Mg2Cd2S3Se (space group Cmmm), -1% biaxial strain in the (010) plane
functional: PBE
lattice parameter a: 7.623 Å
cell length b: 10.99 Å
lattice parameter c: 3.810 Å
crystal density: 4.668 g cm⁻³
mean NN distance: 2.684 Å
distance from cadmium to the closest atom in its first coordination shell: 2.694 Å

TiS2 (titanium(IV) sulfide) (space group I-42d), under 1.5 GPa
functional: PBEsol
lattice parameter a: 5.199 Å
lattice parameter c: 9.929 Å
crystal density: 2.771 g cm⁻³
mean NN distance: 2.253 Å
distance from titanium to the closest atom in its first coordination shell: 2.253 Å
longest Ti bond length in the first coordination shell: 2.253 Å
observed: TiS2 (P-3m1) at ambient pressure: density 3.22 g/cm³ (293 K)

CdHgSSe (space group R3m), at 2 GPa
functional: PBEsol
lattice parameter a: 4.188 Å
lattice parameter c: 20.53 Å
crystal density: 6.774 g cm⁻³
mean NN distance: 2.542 Å
distance from mercury to the closest atom in its first coordination shell: 2.517 Å
longest Hg bond length in the first coordination shell: 2.610 Å

BaSrRu2O6 (space group P4/mmm), +2% [110] uniaxial strain
functional: PBE
lattice parameter a: 4.032 Å
lattice parameter c: 7.979 Å
crystal density: 6.697 g cm⁻³
mean NN distance: 2.159 Å
distance from oxygen to the closest atom in its first coordination shell: 1.971 Å
longest O bond length in the first coordination shell: 2.019 Å